First-principles data

r2SCAN run on Mg2TcO4 (Imm2) finished: 4d-projected electron count per Tc site in the occupied bands = 4.8, occupied Tc 4d band center relative to the valence band maximum = -3.69 eV, 2p-projected electron count per O site in the occupied bands = 5.2, occupied O 2p band center relative to the valence band maximum = -3.88 eV
r2SCAN run on rhombohedral Cs₂ThB₂O₆ (R3̄m, rhombohedral) finished: electric field gradient Vzz at O = -5.95 ×10²¹ V/m², electric field gradient asymmetry η at the oxygen nucleus = 0.75, magnitude of the O quadrupole coupling constant = 3.68 MHz, highest-frequency O NQR line = 1.02 MHz
r2SCAN run on monoclinic Al₈Mo₃ (C2/m, monoclinic) finished: B0 = 154 GPa
r2SCAN+rVV10 run on monoclinic CdSbP (C2, monoclinic) finished: 3p-projected electron count per P site in the occupied bands = 3.8, occupied P 3p band center relative to the valence band maximum = -3.38 eV
r2SCAN+rVV10 run on rhombohedral MgAg₃Na₃Br₈ (R3̄m, rhombohedral) finished: average Na Bader charge = 0.87 e, average Ag Bader charge = 0.54 e, average Mg Bader charge = 1.71 e, average Br Bader charge = -0.74 e
r2SCAN shifted to the HSE06 gap run on K2EuF6 (Immm) finished: long-wavelength index of refraction = 1.84, electronic part of the relative permittivity (εel) = 3.40, n at 589 nm = 1.81, double refraction at long wavelengths = 0.121, birefringence Δn at 589 nm = 1.836, direct absorption onset at α = 1 μm⁻¹ = 1.12 eV
r2SCAN run on tetragonal AlTa₅Ge₂ (I4/mcm, tetragonal) finished: bare conduction-electron plasma energy Ep = 2.47 eV, minimum unscreened plasma energy over polarizations = 2.40 eV, energy of the lowest plasmon mode = 20.38 eV, percentage of solar radiation absorbed by an opaque slab = 45 %, luminous transmittance T_lum for a 10 nm thin film = 23 %, bandwidth of hyperbolic dispersion = 0.00 eV
r2SCAN run on monoclinic Pd₂Mg₂Si (C2/c, monoclinic) finished: orbital-resolved DOS at EF for Pd 4d (eV⁻¹ per Pd atom) = 0.17, orbital-resolved DOS at EF for Si 3p (eV⁻¹ per Si atom) = 0.55
r2SCAN run on orthorhombic AlHf₅ (Cmmm, orthorhombic) finished: DOS at EF = 0.97 per eV per atom
r2SCAN run on orthorhombic CuRh₂La₂Ge₃ (Amm2, orthorhombic) finished: electric field gradient Vzz at Cu = 7.64 ×10²¹ V/m², electric field gradient asymmetry η at the copper nucleus = 0.25, magnitude of the Cu quadrupole coupling constant = 40.6 MHz, highest-frequency Cu NQR line = 20.5 MHz
r2SCAN+rVV10 run on PtVSe4 (Cm) finished: average Pt Bader charge = 0.07 e, average V Bader charge = 1.42 e, average Se Bader charge = -0.37 e
r2SCAN+U run on Fe21O23 (P1) finished: stiffness coefficient c45 = -1.7 GPa, stiffness coefficient c46 = 2.1 GPa, stiffness coefficient c56 = -2.2 GPa
r2SCAN run on hexagonal Ti₄C₃S (P6₃/mmc, hexagonal) finished: orbital-resolved DOS at EF for Ti 3d (eV⁻¹ per Ti atom) = 0.35, orbital-resolved DOS at EF for C 2p (eV⁻¹ per C atom) = 0.030, orbital-resolved DOS at EF for S 3p (eV⁻¹ per S atom) = 0.026
r2SCAN run on tetragonal Cs₂CeAs₂O₈ (I4₁/amd, tetragonal) finished: computed Eg (direct) = 1.76 eV
r2SCAN+rVV10 run on Hg2TeSe (I-42d) finished: average Hg Bader charge = 0.30 e, average Te Bader charge = -0.16 e, average Se Bader charge = -0.44 e
HSE06 run on SrDyAl3O7 (Cmm2) (remark: 4f levels left out) finished: computed Eg (direct) = 6.13 eV